Simulation summary

ordered Zn<sub>0.5</sub>Cd<sub>0.5</sub>O<sub>2</sub> [P2<sub>1</sub>/c] | MACE-MPA-0 (machine-learned potential) | compression modulus 126 GPa
Hf<sub>2</sub>N<sub>5</sub>NbZr<sub>2</sub> [Imm2] | DFT (r2SCAN) | compression modulus 277 GPa
CsO<sub>4</sub>Rb<sub>2</sub>Tc [I-42m] | MACE-MPA-0 (machine-learned potential) | compression modulus 23 GPa
AlN<sub>3</sub>Sc<sub>2</sub> [C2/m] | DFT (r2SCAN) | compression modulus 225 GPa
CCaFO<sub>3</sub>Rb [P-6m2] | SevenNet-0 (machine-learned potential) | compression modulus 48 GPa
SrCa2Te3 [Immm] | DFT-PBEsol | compression modulus 39 GPa
Cu<sub>2</sub>O<sub>8</sub>Ru<sub>3</sub> [C2/m] | MACE-MPA-0 (machine-learned potential) (remark: doubtful: it relaxed to a cell whose proportions differ from the given one's by over 8%) | compression modulus 108 GPa
AuBa<sub>2</sub>Se [Pmmn] | PET-OMat-S (machine-learned potential) | compression modulus 29 GPa
PScZr<sub>2</sub> [Cmcm] | DFT-PBEsol | compression modulus 108 GPa
CaPSY [R3m] | DFT-PBEsol | compression modulus 71 GPa
WC-type TeZr | PET-OMAD-S (machine-learned potential) | compression modulus 100 GPa
Sc2AlNbO7 [Cm] | SevenNet-l3i5 (machine-learned potential) | compression modulus 125 GPa
ordered Hf<sub>0.5</sub>Zr<sub>0.5</sub>IrW [Imm2] | DFT (r2SCAN) | compression modulus 247 GPa
ordered TiTa<sub>0.25</sub>Nb<sub>0.75</sub>Ru<sub>2</sub> [R-3m] | MACE-MPA-0 (machine-learned potential) | compression modulus 206 GPa
Mg2BeTeSeS [Cm, No. 8] | PET-OMAD-S (machine-learned potential) | compression modulus 50 GPa
CuAl2-type NiTa<sub>2</sub> [I4/mcm] | DFT-PBEsol | compression modulus 234 GPa
AgCoH<sub>6</sub>K<sub>2</sub> [P-3m1] | PET-OMat-S (machine-learned potential) | compression modulus 28 GPa
Nb4Co4Si3Ge [P-43m] | DFT-PBEsol | compression modulus 207 GPa
W2Mo2Ru10AgIr [Imm2] | SevenNet-0 (machine-learned potential) | compression modulus 291 GPa
ordered PbSnS<sub>1.5</sub>Te<sub>0.5</sub> [P-1] | DFT-PBEsol (remark: doubtful: it relaxed to a cell whose proportions differ from the given one's by over 8%) | compression modulus 55 GPa
Ge<sub>2</sub>IrNi<sub>2</sub>Si [P4mm] | MACE-MPA-0 (machine-learned potential) | compression modulus 134 GPa
CaPbSn2S4 [Imma] | MACE-MPA-0 (machine-learned potential) | compression modulus 56 GPa
F<sub>6</sub>PdTl<sub>2</sub> [P-3m1] | DFT-PBEsol | compression modulus 28 GPa
Mo2GaB [P63/mmc] | PET-MAD-S 1.6 (machine-learned potential) | compression modulus 177 GPa